First-principles data

Within DFT (LDA), Cu₅Pt₂Ni (space group Pmmm) (remark: doubtful: it includes the strain energy of another functional's geometry) is found to have a formation energy of -0.03 eV per atom. RbCrTe2O8 (space group P-3) was studied in LC-ωPBE, where its computed band gap E_g equals 9.32 eV. Within hybrid DFT (HSE06), TaYN₂O (space group P4mm) (at 5 GPa) is found to have a relative volume variation of -7.503 %. Pb₅Zn₂S₅Se₂ (space group Cm) was studied in DFT (r2SCAN), where its atomic volume equals 27.0 Å³/atom. Pt₂TiS₆ (space group R3̄) (at 6 GPa) was studied in HSE06+D3, where its computed direct gap E_g,dir equals 1.188 eV and its hole effective mass m_h* harmonically averaged over directions equals 0.422 m_0. Within SevenNet-l3i5 (machine-learned potential), WPd3Rh5 (space group Imm2) is found to have a formation energy of -0.07 eV per atom. PdNiRh₄Zr₂ (space group Cmmm) was studied in PET-OMat-S (machine-learned potential), where its Voigt–Reuss–Hill shear modulus equals 89.64 GPa, its E_VRH equals 233.3 GPa, its Poisson's ratio (Voigt–Reuss–Hill average) equals 0.301, its longitudinal wave velocity of the polycrystalline aggregate equals 5.521 km/s, its transverse sound velocity v_t of the polycrystalline aggregate equals 2.945 km/s and its Θ_D (elastic) equals 395.0 K. Within DFT (r2SCAN), Ir₃FeHf₂ (space group Cmmm) (ε_[001] = +1.5%, uniaxial) is found to have a magnetic moment of 0.41 Bohr magnetons per atom. Within ωB97X, H2Ca2O3 (space group P-3m1) (-0.8% uniaxial strain along [11-20]) is found to have a computed band gap E_g of 10.43 eV. NiAg5In4 (space group C2/m) (+2.4% biaxial strain in the (001) plane) was studied in HSEsol, where its computed band gap E_g equals 0.00 eV. ordered LaZnSi₀.₅Ge₀.₅ (space group P6̄m2) was studied in PET-OMat-S (machine-learned potential), where its lowest optical-branch frequency at the BZ center (negative for an imaginary mode) equals 60.24 1/cm. Within hybrid DFT (HSE06), BaZn2Si (space group Cmcm) (remark: without LO-TO splitting) is found to have a maximum zone-center phonon frequency (no LO-TO splitting) of 274 1/cm.